DFT results

compound  case  method  remark  result
amorphous SiO$_2$ with 4.1 OH per 100 Å² of surface  reaction [C6H4N3]* + Hf(NMe2)4 → NMe2* + [C6H4N3]Hf(NMe2)3 (Hf(NMe2)4 = tetrakis(dimethylamido)hafnium) at a full inhibitor layer of benzotriazole (bound by benzotriazole + OH* → C6H4N3* + H2O; 2.1 per nm²), cell footprint 1.45 nm², gas pressure set to 10 Pa  transition-state theory on rev-vdW-DF2//r2SCAN+rVV10  not checked against measurements; an unconfirmed saddle; one patch of a glass that a learned potential made; the slab has a lower form; with estimated vibrations  log10 of the net rate per site in s⁻¹ at 150 °C, ignoring competing reactions -8.5; log10 of the net rate per site in s⁻¹ at 250 °C, ignoring competing reactions -7.8; log10 of the net rate per site in s⁻¹ at 350 °C, ignoring competing reactions -7.3
amorphous HfO$_2$ with 6.7 OH per 100 Å² of surface  reaction O-H* + Hf(NMe2)4 → O-Hf(NMe2)3* + HNMe2 (Hf(NMe2)4 = tetrakis(dimethylamido)hafnium) at a full inhibitor layer of benzenethiol (bound by PhSH + OH* → C6H5S* + H2O; 4.2 per nm²), less one molecule per cell,, cell footprint 1.19 nm², gas pressure set to 10 Pa  transition-state theory on HSE06-D3(BJ)//r2SCAN+rVV10  not checked against measurements; a surface atom is drawn up, over an unknown barrier; from a constrained structure, not a true saddle; one patch of a glass that a learned potential made; the separated products may be too high; with estimated vibrations  log10 of the net rate per site in s⁻¹ at 150 °C, ignoring competing reactions -13.1; log10 of the net rate per site in s⁻¹ at 250 °C, ignoring competing reactions -11.6; log10 of the net rate per site in s⁻¹ at 350 °C, ignoring competing reactions -10.6
amorphous Al$_2$O$_3$ with 7.2 OH per 100 Å² of surface  reaction Mo(CO)6 → Mo(CO)5* + CO at a full inhibitor layer of pivalic acid (bound by tBuCOOH + OH* → C5H9O2* + H2O; 3.6 per nm²), less one molecule per cell,, cell footprint 1.11 nm², gas pressure set to 10 Pa  transition-state theory on ωB97M-V//r2SCAN+rVV10  not checked against measurements; one patch of a glass that a learned potential made; the slab has a lower form; with estimated vibrations  log10 of the net rate per site in s⁻¹ at 150 °C, ignoring competing reactions -14.9; log10 of the net rate per site in s⁻¹ at 250 °C, ignoring competing reactions -12.1; log10 of the net rate per site in s⁻¹ at 350 °C, ignoring competing reactions -10.2
bare ruthenium(0001)  reaction C6H17N2Si* + NH3 → SiMe2(NMe2)2 + NH2* at a full inhibitor layer of bis(dimethylamino)dimethylsilane (bound by SiMe2(NMe2)2 → SiC6H17N2* + ½ H2; 1.9 per nm²), cell footprint 1.57 nm², gas pressure set to 10 Pa  transition-state theory on r2SCAN+rVV10  this method missed its lab check on layers' densities and losses; the loss may only thin the layer; the reference surface relaxed to a lower form  log10 of the net rate per site in s⁻¹ at 150 °C, ignoring competing reactions -4.9; log10 of the net rate per site in s⁻¹ at 250 °C, ignoring competing reactions -3.7; log10 of the net rate per site in s⁻¹ at 350 °C, ignoring competing reactions -2.9; log10 of the net rate per site in s⁻¹ at 450 °C, ignoring competing reactions -2.3
amorphous Ta2O5 with 4.7 OH per nm²  reaction C5H13O2Si* + H2 → C5H14O2Si + H* at a full inhibitor layer of trimethoxy(propyl)silane (bound by Si(nPr)(OMe)3 + H* → SiC5H13O2* + CH4O; 1.6 per nm²), 1.27 nm² cell, gas at 10 Pa  transition-state theory on ωB97M-V//r2SCAN+rVV10  r2SCAN+rVV10 missed its lab check on layers' densities and losses; one patch of a glass that a learned potential made; the loss may only thin the layer; the slab has a lower form  log10 of the net rate per site in s⁻¹ at 150 °C, ignoring competing reactions -27.1; log10 of the net rate per site in s⁻¹ at 250 °C, ignoring competing reactions -21.4; log10 of the net rate per site in s⁻¹ at 350 °C, ignoring competing reactions -17.5; log10 of the net rate per site in s⁻¹ at 450 °C, ignoring competing reactions -14.7
bare tungsten(110)  reaction Mo(PhEt)2 → C16H19Mo* + H* (by C-H scission; Mo(PhEt)2 = bis(ethylbenzene)molybdenum) at a full inhibitor layer of pyridine (bound by pyridine → C5H4N* + ½ H2; 4.7 per nm²), less one molecule per cell,, cell footprint 1.48 nm², gas pressure set to 10 Pa  transition-state theory on r2SCAN+rVV10  not checked against measurements; a spectator ligand has slipped on or left its metal; a structure isn't fully relaxed; assumes that the H is carried off; other bonds change too; the inhibitors move aside, over an unknown barrier; with estimated vibrations  log10 of the net rate per site in s⁻¹ at 150 °C, ignoring competing reactions 2.0; log10 of the net rate per site in s⁻¹ at 250 °C, ignoring competing reactions 1.8; log10 of the net rate per site in s⁻¹ at 350 °C, ignoring competing reactions 1.1
non-crystalline Si$_3$N$_4$ with 4.3 surface NH$_2$ and 4.3 surface NH per square nanometer  reaction RuCpEt(CO)2 → Ru(C5H5)Et(CO)* + CO (RuCpEt(CO)2 = dicarbonyl(cyclopentadienyl)(ethyl)ruthenium) at a full inhibitor layer of acetic acid (bound by AcOH + NH2* → C2H3O2* + NH3; 4.3 per nm²), less one molecule per cell,, cell footprint 1.16 nm², gas pressure set to 10 Pa  transition-state theory on ωB97M-V//r2SCAN+rVV10  not checked against measurements; an unconfirmed saddle; its edge-sharing tetrahedra may be unusually reactive; one patch of a glass that a learned potential made; the separated products may be too high; the slab has a lower form; with estimated vibrations  log10 of the net rate per site in s⁻¹ at 150 °C, ignoring competing reactions -14.7; log10 of the net rate per site in s⁻¹ at 250 °C, ignoring competing reactions -12.0; log10 of the net rate per site in s⁻¹ at 350 °C, ignoring competing reactions -10.2
bare TiN(100) slab  reaction Ru(dmbd)(CO)3 → Ru(CO)3* + dmbd* (Ru(dmbd)(CO)3 = tricarbonyl(2,3-dimethylbutadiene)ruthenium) at a full inhibitor layer of acetylacetone (enol) (bound by Hacac → C5H7O2* + ½ H2; 3.4 per nm²), cell footprint 1.78 nm², gas pressure set to 10 Pa  transition-state theory on rev-vdW-DF2//r2SCAN+rVV10  not checked against measurements; from a constrained structure, not a true saddle; its electronic state is in doubt; the final products' energy is unknown; with estimated vibrations  log10 of the net rate per site in s⁻¹ at 150 °C, ignoring competing reactions -77.2; log10 of the net rate per site in s⁻¹ at 250 °C, ignoring competing reactions -63.1; log10 of the net rate per site in s⁻¹ at 350 °C, ignoring competing reactions -53.5
amorphous TiO$_2$ with 4.1 OH per 100 Å² of surface  reaction O-H* + Ru(EtCp)2 → O-Ru(EtCp)* + EtCpH (Ru(EtCp)2 = bis(ethylcyclopentadienyl)ruthenium) at a full inhibitor layer of butanethiol (bound by BuSH + OH* → C4H9S* + H2O; 2.7 per nm²), less one molecule per cell,, cell footprint 1.46 nm², gas pressure set to 10 Pa  transition-state theory on optB88-vdW//r2SCAN+rVV10  not checked against measurements; one patch of a glass that a learned potential made; with estimated vibrations  log10 of the net rate per site in s⁻¹ at 150 °C, ignoring competing reactions -12.8; log10 of the net rate per site in s⁻¹ at 250 °C, ignoring competing reactions -10.6; log10 of the net rate per site in s⁻¹ at 350 °C, ignoring competing reactions -9.2
bare molybdenum(110)  reaction Mo(CO)6 → Mo(CO)5* + CO* at a full inhibitor layer of ethanethiol (bound by EtSH → C2H5S* + ½ H2; 5.9 per nm²), less one molecule per cell,, cell footprint 1.54 nm², gas pressure set to 10 Pa  transition-state theory on optB88-vdW//r2SCAN+rVV10  not checked against measurements; from a constrained structure, not a true saddle; the inhibitors move aside, over an unknown barrier; the top may be a constrained point on the way into the layer; with estimated vibrations  log10 of the net rate per site in s⁻¹ at 150 °C, ignoring competing reactions -13.4; log10 of the net rate per site in s⁻¹ at 250 °C, ignoring competing reactions -11.2; log10 of the net rate per site in s⁻¹ at 350 °C, ignoring competing reactions -9.6